MgCoIrSn (space group F-43m, #216), cell parameters taken from MgRuIrSn by r²SCAN → computed VBM–CBM gap 0.00 eV
Cs2CaMn2Te4 (space group C2/m), on the lattice of Cs2CaCd2Te4 by HSE → magnetization M 1.11 Bohr magnetons per atom
Cu$_{2}$ZnSiS$_{2}$Se$_{2}$ (space group P1, #1) by GGA-PBEsol → volume per atom 19.1 Å³/atom
NaFeAlH6 (space group P312), -1.5% biaxial strain in the (0001) plane by WC → hole conductivity effective mass (directional harmonic mean) 6.121 m_e
Rh$_{5}$PtNi$_{4}$ (space group P3m1, #156) by LDA → DOS near E$_{F}$ (about ±0.2 eV) 1.925 states/eV per atom, spin polarisation in the vicinity of the Fermi level -16.46 %, highest spin magnetic moment among all atomic sites 0.698 μ_B
TaNbRu$_{2}$Ni$_{4}$ (space group Pmm2, #25) by MACE-MPA-0 (machine-learned potential) → modulus of rigidity (Hill average) 104.7 GPa, polycrystalline Young's modulus (Hill) 274.2 GPa, ν$_{H}$ 0.309, polycrystalline longitudinal elastic wave velocity v$_{l}$ 5.847 km s⁻¹, S-wave velocity of the polycrystalline material 3.073 km s⁻¹, θ$_{D}$ from elastic constants 431.8 K
Sc$_{5}$P$_{4}$S (space group I4/mmm, #139) by r²SCAN → density ρ 3.404 g/cm³, mean nearest-neighbour (NN) spacing 2.618 angstrom, a 3.746 angstrom, length of lattice vector c 26.48 angstrom, avg. NN distance at the P site (6 neighbors) 2.645 angstrom
Ti$_{2}$Co$_{7}$ (space group C2/m, #12) by MACE-MPA-0 (machine-learned potential) → bulk modulus 209 GPa